Calculated properties

AlBNP (space group P3m1, #156) (under 20 GPa) was studied in HSE06 hybrid DFT, where its computed energy gap equals 1.78 eV. In2STe2 (space group Imm2, #44) was studied in PET-OMAD-S (machine-learned potential), where its atomic volume equals 31.7 A^3/atom.